Computed values

We ran r2SCAN meta-GGA on an O vacancy with added H near the interface of SiO2 on Si0.75Ge0.25(001) strained to Si (5.6 Å into the amorphous SiO2 from interface 1) (remark: one site in one model; this method missed its lab check) and found that its Si-H bond length, charge state +1 is 1.469 angstrom, its harmonic Si-H bond-stretching frequency, q = +1 is 2287 cm^-1, its anharmonic Si–H stretch-mode frequency at charge state +1 is 2221 cm^-1, its harmonic Si-D bond-stretching wavenumber, charge state q = +1 is 1646 cm^-1 and its anharmonic Si-D stretching frequency, charge state +1 is 1611 cm^-1.
We ran r2SCAN meta-GGA on S replacing one Si atom near the interface of the Si3N4/Si(001) stack after H addition (depth in Si = 3.3 Å, relative to interface 1) (remark: one site in one model; this method missed its lab check) and found that its Si-H bond length, charge state +1 is 1.469 angstrom, its harmonic Si-H bond-stretching frequency, q = +1 is 2272 cm^-1, its anharmonic Si–H stretch-mode frequency at charge state +1 is 2189 cm^-1, its harmonic Si-D bond-stretching wavenumber, charge state q = +1 is 1635 cm^-1 and its anharmonic Si-D stretching frequency, charge state +1 is 1592 cm^-1.
When a Si vacancy with added H near the interface of pseudomorphic Si0.5Ge0.5 on Si(001) (depth in Si = 3.4 Å, relative to interface 1) is calculated with r2SCAN meta-GGA (remark: one site in one model; this method missed its lab check), the Si-H bond length, charge state -1 is 1.483 angstrom, the harmonic Si-H bond-stretching frequency, q = -1 is 2166 cm^-1, the anharmonic Si–H stretch-mode frequency at charge state -1 is 2067 cm^-1, the harmonic Si-D bond-stretching wavenumber, charge state q = -1 is 1558 cm^-1 and the anharmonic Si-D stretching frequency, charge state -1 is 1508 cm^-1.
When a Si vacancy with added 4 H near the interface of HfO2/SiO2 on Si(001) (3.0 Å deep in Si, interface 1, top SiO2/Si(001) interface) is calculated with r2SCAN meta-GGA (remark: one site in one model; this method missed its lab check), the Si-H bond length, charge state 0 is 1.474 angstrom, the harmonic Si-H bond-stretching frequency, q = 0 is 2275 cm^-1, the anharmonic Si–H stretch-mode frequency at charge state 0 is 2208 cm^-1, the harmonic Si-D bond-stretching wavenumber, charge state q = 0 is 1637 cm^-1 and the anharmonic Si-D stretching frequency, charge state 0 is 1602 cm^-1.
When S on Si's site with added H near the interface of pseudomorphic Si0.75Ge0.25 on Si(001) (depth in Si = 3.4 Å, relative to interface 1) is calculated with r2SCAN meta-GGA (remark: one site in one model; this method missed its lab check), the Si-H bond length, charge state +1 is 1.467 angstrom, the harmonic Si-H bond-stretching frequency, q = +1 is 2285 cm^-1, the anharmonic Si–H stretch-mode frequency at charge state +1 is 2201 cm^-1, the harmonic Si-D bond-stretching wavenumber, charge state q = +1 is 1644 cm^-1 and the anharmonic Si-D stretching frequency, charge state +1 is 1601 cm^-1.